Calculated properties

compound  case  theory  remark  0 K thermochemical limit for the reaction [eV]
gas-phase dissociative ionization e⁻ + CrO2(OiPr)2 → CrO2(OiPr)⁺ (rearranged) + OiPr + 2 e⁻  -  r2SCAN-D4//ωB97X-D3(BJ)  not checked against measurements  11.48
gas-phase dissociative ionization e⁻ + Pt(CO)3(CNMe) → Pt(CO)3 + CNMe⁺ + 2 e⁻  CNMe: methyl isocyanide  B2GP-PLYP-D3(BJ)//ωB97X-D3(BJ)  not checked against measurements  12.27
gas-phase dissociative electron attachment e⁻ + GeH3(OSiMe3) → GeH3⁻ + OSiMe3  -  CCSD(T)//ωB97X-D3(BJ)  not checked against measurements  2.93
gas-phase dissociative ionization e⁻ + VEt3(OH) → VEt3 + OH⁺ + 2 e⁻  -  r2SCAN-D4//ωB97X-D3(BJ)  not checked against measurements  17.45
the gas-phase dissociative electron attachment e⁻ + PdF(hfac) → Pd(hfac) + F⁻  hfac: hexafluoroacetylacetonato  PBE0-D3(BJ)//ωB97X-D3(BJ)  not checked against measurements  -0.09
the gas-phase ion-pair formation e⁻ + MgCp(NHtBu) → Mg(NHtBu)⁺ (rearranged) + Cp⁻ + e⁻  -  B2GP-PLYP-D3(BJ)//ωB97X-D3(BJ)  not checked against measurements  8.40
gas-phase ion-pair formation e⁻ + Si(NMe2)2(OMe) → Si(NMe2)(OMe)⁺ + NMe2⁻ + e⁻  -  CCSD(T)//ωB97X-D3(BJ)  not checked against measurements  9.46
e⁻ + Mn(OH)(acetylacetonate) → Mn(OH) + rearranged acetylacetonate⁺ + 2 e⁻ in the gas phase  acac: acetylacetonato  r2SCAN-D4//ωB97X-D3(BJ)  not checked against measurements  12.74